InGaZnO4 in the amorphous phase, O atom (bonded to 2 Ga and 2 Zn; to 1 Ga and 2 Zn without the defect; 3.53 Å from the defect) at an O vacancy (charge 0; the missing O was bonded to 2 Ga and 2 Zn; nearest metals Ga at 1.4 Å, Zn at 1.6 Å, Zn at 2.3 Å, Ga at 2.4 Å and Zn at 3.5 Å) by DFT (r2SCAN) (remark: not checked against measurements; a learned potential made the glass; with the core hole its sign may differ) -> initial-state O 1s core-level binding energy shift relative to the O average in the defect-free film 0.40 eV, defect-induced initial-state shift in the O 1s binding energy of the same atom 0.03 eV